| Crystal | Symmetry | Case | Method | Remark | Magnetization M [μ_B/atom] | observed |
|---|---|---|---|---|---|---|
| trigonal Mn$_{2}$SeTe | No. 156 | - | GGA-PBEsol | not the ground state | 2.45 | - |
| trigonal CoFePd | No. 156 | uniaxially strained by -1% along [0001] | GGA-PBEsol | - | 1.56 | - |
| Ni2NBr | P-6m2 | at 10 GPa | DFT-LDA | - | 0.00 | - |
| hexagonal Mo$_{2}$NbReS$_{8}$ | No. 187 | -1.5% equibiaxial strain in (0001) | PBE+D3(BJ) | - | 0.04 | - |
| rhombohedral MnPSe$_{3}$ (manganese selenophosphate) | No. 148 | +3% shear, axes [11$\bar{2}$0] and [1$\bar{1}$00] | rev-vdW-DF2 | - | 0.00 | - |
| trigonal CrHfN$_{3}$W | No. 156 | - | r2SCAN meta-GGA | not the ground state | 0.00 | - |
| hexagonal Co$_{3}$Pt$_{2}$Re$_{3}$ | No. 187 | +1.5% shear, axes [11$\bar{2}$0] and [0001] | GGA-PBEsol | - | 0.32 | - |
| cubic InO$_{4}$V$_{2}$ | No. 227 | constrained to the V$_{2}$AlO$_{4}$ lattice | DFT-LDA | - | 0.28 | - |
| monoclinic FeMg$_{3}$MnO$_{5}$ | No. 8 | - | PBE+U | - | 0.00 | - |
| Sr2LaRuO6 | R-3 | - | HSE06@PBE | - | 0.30 | - |
| rhombohedral Fe$_{4}$Si$_{3}$Sn | No. 146 | - | revPBE | - | 0.50 | - |
| orthorhombic O$_{4}$TaV | No. 65 | - | GGA-PBE | - | 0.33 | - |
| rhombohedral BiFeO$_{3}$ (bismuth iron oxide) | No. 161 | -1% equibiaxial strain in (10$\bar{1}$0) | GGA-PBEsol | - | 0.54 | BiFeO3 (perovskite): saturation moment per atom 0.01 μB (in a saturating field, 5 K, weak ferromagnetism of canted antiferromagnet, epitaxial film, SQUID magnetometry) |
| Bi2FeAlO6 | R3 | sheared by +6.75% between the [1-100] and [0001] axes | SCAN | - | 0.50 | - |
| trigonal Co$_{4}$MnO$_{5}$ | No. 156 | - | r2SCAN meta-GGA | - | 0.20 | - |
| trigonal Ag$_{2}$Co$_{7}$Sn$_{3}$ | No. 156 | - | GGA-PBE | - | 0.69 | - |
| orthorhombic Fe$_{2}$Mn | No. 67 | +1.6% equibiaxial strain in (100) | GGA-PBEsol | - | 1.71 | - |
| orthorhombic HfO$_{8}$TaTi$_{2}$ | No. 47 | - | GGA-PBEsol | - | 0.05 | - |
| orthorhombic AgCr$_{2}$O$_{6}$Y | No. 31 | - | r2SCAN meta-GGA | - | 0.40 | - |
| La2Mn3AuSi4 | P-4m2 | +1.5% biaxial strain in the (001) plane | GGA-PBE | - | 0.57 | - |
| orthorhombic Mn$_{2}$O$_{4}$Pd | No. 55 | - | PBE+U | - | 0.00 | - |
| CoAu2Ag | C2/m | - | revPBE | - | 0.44 | - |
| monoclinic CuMn$_{9}$O$_{16}$Zn$_{2}$ | No. 5 | - | r2SCAN meta-GGA | - | 0.14 | - |
| rhombohedral CrNi$_{6}$O$_{8}$ | No. 166 | - | PBE+U | - | 0.13 | - |